Cr4GeSe8 in F-43m was studied in r2SCAN meta-GGA, where its highest mode slope equals 5.1 cm-1/GPa, its highest mode Gruneisen parameter equals 0.94, its least Gruneisen parameter of modes from 50 cm-1 equals 0.0 and its bulk modulus equals 54 GPa.
Hg in P6/mmm was studied in r2SCAN meta-GGA, where its highest mode slope equals 7.5 cm-1/GPa, its highest mode Gruneisen parameter equals 2.40, its least Gruneisen parameter of modes from 50 cm-1 equals 2.4 and its bulk modulus equals 19 GPa. When Hg (solid, R-3m) is measured, the bulk modulus is 38.2 GPa (isothermal).
Sc₆IrO₁₂ in R-3, no. 148 was studied in r2SCAN meta-GGA, where its highest mode slope equals 4.7 cm-1/GPa, its highest mode Gruneisen parameter equals 1.10, its least Gruneisen parameter of modes from 50 cm-1 equals 0.78 and its bulk modulus equals 178 GPa.
BaZn in Pm-3m, no. 221 was studied in r2SCAN meta-GGA, where its highest mode slope equals 7.8 cm-1/GPa, its highest mode Gruneisen parameter equals 1.80, its least Gruneisen parameter of modes from 50 cm-1 equals 1.8 and its bulk modulus equals 23 GPa.